Formula; Symmetry; System; Method; Remark; γ_surf [J m⁻²]
(001) CsTl₂NbTe₄ surface; #121; thickness t = 9.0 Å; PET-OMAD-S (machine-learned potential); -; 0.09
La4Br5Cl; C2/m; (010) surface, 6.0 Å film; r²SCAN; -; 0.45
(101) Ti₄Pd surface; #139; thickness t = 9.1 Å; MS-PBEl; doubtful: it includes the strain energy of another functional's geometry; 1.99
(110) CuAl₄ surface; #139; thickness t = 4.0 Å; r²SCAN; -; 1.26
(100) K₂MgSnTe₄ surface; #121; thickness t = 17.1 Å; revTPSS; doubtful: it includes the strain energy of another functional's geometry; 0.17
(101) Hf₃Si₂ surface; #127; thickness t = 9.6 Å; CHGNet 0.3.0 (machine-learned potential); -; 1.60
(112̄0) ordered Cd₀.₅Hg₀.₅Te surface; #156; thickness t = 6.9 Å; HSE03; doubtful: it includes the strain energy of another functional's geometry; 0.16
(100) CaIn₂Ir₄Ge₄ surface; #121; thickness t = 10.3 Å; GGA-PBEsol; -; 2.00